The point defect Si_O in rock-salt barium monoxide (x_Si = 3.7%) was studied in DFT-PBEsol, where its net spin moment of the cell equals 2 μB and its largest spin moment on one atom equals 0.987 μB. A neutral Cl interstitial in elpasolite Cs2NaLaCl6 (Fm-3m) (30-atom cell) was studied in DFT-r2SCAN, where its net spin moment of the cell equals 1 μB.